Computed values

SOGGA11-X predicts that tellurium trioxide in R-3c (-3% biaxial strain in the (0001) plane) has a computed minimum direct band gap of 5.330 eV, an energy difference ΔE with respect to the unstrained lattice of 12.33 meV/atom and a mean in-plane stress σ_∥ (positive = tensile) of -5.583 GPa.
MACE-MPA-0 (machine-learned potential) predicts that LaTiNi2 in Amm2 (remark: doubtful: it relaxed to a cell whose proportions differ from the given one's by over 8%) has a volume per atom of 18.6 Å³/atom.
r²SCAN gives CsGeSbI6 in P312 (at 1 GPa) a computed E_g of 2.49 eV.
HSE gives CdHg3ZnSe5 in R3m a computed minimum direct band gap of 0.316 eV.
GGA-PBEsol predicts that NbRh2 in Cmcm has a lowest optical phonon frequency at Γ (imaginary shown as negative) of 92.26 cm^-1.
PET-OMAD-S+D3(BJ) (machine-learned potential) gives CsKTe in P4/nmm a B_0 of 16 GPa.
MS-B86bl predicts that YInCO in P63mc has a heat of formation of -1.11 eV per atom.
HSEsol gives Ca2AuO2Cl in R-3m (on the lattice of Ca2AuO2Br) a computed E_g of 4.11 eV.